According to DFT (PBEsol), a neutral N interstitial in YB6 (Pm-3m) (28-atom cell) has a density of states within about 0.4 eV of the Fermi level of 0.150 states/eV per atom.
At the PBE+D3(BJ) level, a sheet of HfSn2S5Se (Cm) (1 layer) shows a cleavage energy of 0.33 J/m2.
According to r2SCAN meta-GGA, a neutral Mg vacancy (site 3 of 3) in Mg3Zn5O8 (P3m1) (48-atom simulation cell) (remark: doubtful: the moment doesn't fit the electron count, so bands are partly filled on this k-mesh) has a net spin moment of the cell of 1.84 μB and a largest spin moment on one atom of 0.342 μB.
At the SevenNet-l3i5 (machine-learned potential) level, a (1 0 0)-oriented surface of RuO2 (ruthenium dioxide) (P42/mnm) (film thickness 11.2 Å) shows a surface energy of 1.41 J/m2.
At the DFT (PBEsol) level, Au6SbAsS6 (R3) shows an electron effective mass of 0.29 m_e.
According to PBE+D3(BJ), InGa2AlP4 (0 1 0) (Cm) (film thickness 7.9 Å) has an electron affinity of 4.06 eV.
When SnO (P4/nmm) is measured, the ionisation energy is 4.65 eV (film, p-type, measured in air, photoelectron spectroscopy in air). At the PBEsol+D3 level, a 2D slab of α-tin monoxide (5 ML) shows an ionization potential of 4.25 eV.
At the DFT (PBE) level, RuCuAl4 (P21/m) (remark: doubtful: it includes the strain energy of another functional's geometry) shows a formation energy of -0.20 eV/atom.